Simulation summary

compound & space group & system & functional & remark & maximum zone-center phonon frequency (no LO-TO splitting) [cm⁻¹] \\
\hline
AuSn2 & Fm-3m & - & PET-MAD-S 1.6 (machine-learned potential) & without LO-TO splitting & 111 \\
La₂RuScO₆ & I4/m & - & MACE-MPA-0 (machine-learned potential) & without LO-TO splitting & 652 \\
H$_{2}$CdGeO$_{4}$ & Pm & - & PBEsol & without LO-TO splitting & 2214 \\
Si$_{3}$GeSn$_{2}$ & I$\bar{4}$m2 & under an applied pressure of 1 GPa & SevenNet-l3i5 (machine-learned potential) & without LO-TO splitting & 333 \\
AlB$_{3}$N$_{3}$P & P3m1 & - & GFN1-xTB (tight binding) & doubtful: it relaxed to a cell whose proportions differ from the given one's by over 8%; without LO-TO splitting & 800 \\
ordered Sn$_{0.25}$Si$_{0.75}$ & P3m1 & uniaxial [1$\bar{1}$00] strain of +3.6% & r2SCAN & without LO-TO splitting & 462 \\
Li$_{4}$AuCuSb$_{2}$ & R3m & +3% (0001) biaxial strain, out-of-plane dimension fixed & PET-OMat-S (machine-learned potential) & without LO-TO splitting & 354 \\
HfZr3Si4 & Pmmn & - & PET-OMAD-S (machine-learned potential) & without LO-TO splitting & 366 \\
SnGe2SiO8 & C2/m & - & rigid-ion Morse (force field) & without LO-TO splitting & 961 \\
NaCu$_{3}$HfSe$_{4}$ & P$\bar{4}$3m & - & MACE-MPA-0 (machine-learned potential) & without LO-TO splitting & 275 \\
Cs$_{2}$TlPb$_{3}$I$_{9}$ & P$\bar{3}$m1 & - & PBE & without LO-TO splitting & 120 \\
KLiTe & P4/nmm & +1.5% equibiaxial strain in (001) & PBEsol & without LO-TO splitting & 326 \\
Ga$_{4}$AlNSb$_{4}$ & Cm & - & PET-MAD-S 1.6 (machine-learned potential) & without LO-TO splitting & 570 \\
Zn4SeTe3 & R3m & - & Stillinger-Weber (force field) & without LO-TO splitting & 307 \\
MnFeCoIn & F$\bar{4}$3m & - & PET-OMat-S (machine-learned potential) & without LO-TO splitting & 239 \\
ordered HgS$_{0.75}$Se$_{0.25}$ & P3m1 & - & Stillinger-Weber (force field) & without LO-TO splitting & 345 \\
manganese metagermanate & R3c & - & PET-OMat-S (machine-learned potential) & without LO-TO splitting & 681 \\
Al3NPAs & Cm & - & MACE-MPA-0 (machine-learned potential) & without LO-TO splitting & 583 \\
LiPbH$_{3}$ & Pm$\bar{3}$m & - & PBE & without LO-TO splitting & 1033 \\
Li$_{3}$Cd & Fm$\bar{3}$m & - & MACE-MPA-0 (machine-learned potential) & without LO-TO splitting & 331 \\
Cd₃SSeTe & Cm & - & PET-OMAD-S (machine-learned potential) & without LO-TO splitting & 265 \\
strontium nitride bromide & R$\bar{3}$m & - & PBE & without LO-TO splitting & 359 \\
Ru₂CeSi₂ & I4/mmm & biaxially strained by -1.5% in the (001) plane & PBEsol & without LO-TO splitting & 406 \\
Ca4AsBiO & I4mm & - & r2SCAN & without LO-TO splitting & 362 \\